adsorbate-free Ir(111), surface Ir atom (bonded to 9 Ir, and to N of the adsorbate; 0.1 Å above the adsorbate-free surface's top heavy atom; one of 2 alike) beside the adsorbed product of the step NH2* → NH* + H* (earlier: NH2 is adsorbed alone), 0.98 nm⁻² coverage | r2SCAN ΔSCF on r2SCAN+rVV10 geometries (remark: the product may have lower forms) | E_B(Ir 4f7/2) (E_F = 0, calibrated to one experimental line): 60.62 eV | XPS chemical shift of Ir 4f7/2 from the substrate component: -0.19 eV | initial-state contribution to the substrate-referenced iridium 4f7/2 binding-energy shift: -0.24 eV | final-state contribution to the Ir 4f7/2 core-level shift relative to the substrate peak: 0.05 eV